Computed values

CN-terminated C-face 3C-SiC(111) under +1% strain was studied in PBEsol, where its ΔE_graft equals 0.820 eV per site.
H/Ge(111) was studied in PBEsol, where its ΔE_graft equals 0.000 eV per site.
Within PBEsol, (111)-oriented diamond with fluorine surface termination is found to have a ΔE_graft of 1.27 eV per site.
Within our DFT code (LDA), a two-thirds H-terminated, one-third I-terminated Si(111) surface held at +2.5% strain is found to have a ΔE_graft of -0.274 eV per site, an ionisation energy of 5.02 eV and a surface electron affinity of 4.71 eV.
Within PBEsol, silicon (111) functionalized with a 2:1 mixed monolayer of chlorine and NC is found to have a ΔE_graft of -0.508 eV per site.
the carbon-face (111) surface of cubic SiC with hydrogen on two-thirds of its sites and nitrogen on one-third was studied in VASP (PBE), where its ΔE_graft equals -0.464 eV per site, its ionisation energy equals 4.50 eV and its surface electron affinity equals 3.15 eV.
Within PBEsol, ⅔ I + ⅓ OH on Si(111) at +1% strain is found to have a ΔE_graft of -0.603 eV per site.
Within VASP (PBE), the C-polar (111) surface of zinc-blende SiC at +2.5% applied strain with CN at two-thirds of the sites and arsenic at the rest is found to have a ΔE_graft of 0.218 eV per site, an ionisation energy of 9.56 eV and a surface electron affinity of 8.36 eV.